First-principles data

## In₂Ga₃As₄Sb (space group Imm2)
r²SCAN results
formation energy from the elements: -0.4 eV atom⁻¹